First-principles data

## gaseous Ti(OMe)3(OSiMe3), name: trimethoxo(trimethylsiloxo)titanium
ωB97X-D3(BJ) results
Hirshfeld charge on the Ti atom: 0.68 e
Hirshfeld charge on each methoxo ligand: -0.16 e
Hirshfeld charge on the trimethylsiloxo ligand: -0.21 e